Computed values

Calculations on a Ga atom (neighbours O at 1.87, 1.89 and 1.90 Å; H at 1.53 Å; nearest metal Ga at 3.04 Å; 1.53 Å from the defect) at interstitial H (charge -1; as H on metal; nearest metals Ga at 1.5 Å, Ga at 3.0 Å, Ga at 3.1 Å, Ga at 3.1 Å and Ga at 3.2 Å) in Ga2O3 in the amorphous state with LAK on r²SCAN geometries (remark: such values missed their lab check; a learned potential made the glass; usually not the lowest form at this charge) yield a NQCC C_Q for Ga-71 of -32.8 MHz and an electric field gradient asymmetry parameter of 0.10.